Simulation summary

NbS₄W in Pm, 2D sheet, layer count 1 by rev-vdW-DF2 → formation energy -1.06 eV per atom
CdHgS₃Zn in Imm2, (010)-oriented surface, film thickness 7.9 Å by PET-OMAD-S+D3(BJ) (machine-learned potential) → surface energy 0.60 J/m²
SnPb2SiCGe3 in Amm2 by r2SCAN → mean distance from Pb to its nearest neighbour 2.347 Å
zirconium titanate (ZrTiO₄) in I-4m2, (100)-oriented surface, film thickness 7.8 Å by PBE → ionization energy 6.80 eV
AlRu₃ in Fm-3m, V_Al⁰ center, 32-atom cell, Al-rich growth conditions by LDA → formation energy 2.98 eV
AlAs₂Ga₂Sb in I-4m2, (100)-oriented surface, film thickness 6.3 Å by MS2 → electron affinity 4.81 eV
CdHgSSe in R3m by PBEsol → volume 26.8 Å³ per atom
WMo3S3Se5 in P3m1 by HSE06@PBE → computed widest gap near the Fermi level 0.832 eV, computed gap between filled and empty levels 0.832 eV
Hg₄Se₃Te in P-43m by PBE → formation energy -0.18 eV per atom
InNi₂Sb in Pmn2₁, (100)-oriented surface, film thickness 7.7 Å by LDA → work function 4.67 eV
Na4SnS4 in P-421c, (001) surface, 14.0 Å film by PBE → electron affinity 3.85 eV
rhombohedral diindium trioxide, (0001)-oriented surface, film thickness 7.3 Å by PBE → ionization energy 6.71 eV; vs expt.: In2O3 (Ia-3): ionisation energy = 8.15 eV
Ge₂STe in Cm by LDA (remark: doubtful: it includes the strain energy of another functional's geometry) → formation energy -0.16 eV per atom
Al₂GaP₃ in Cc, (010)-oriented surface, film thickness 5.8 Å by optB88-vdW → electron affinity 5.08 eV
Al₂GaInP₄ in P3m1 by HSE06 → computed widest gap near the Fermi level 2.043 eV, computed gap between filled and empty levels 2.043 eV
ZrPtSi2 in Pmc21, neutral Pt-on-Zr antisite, 32-atom cell by PBEsol → density of states within about 0.4 eV of the Fermi level 0.424 states/eV per atom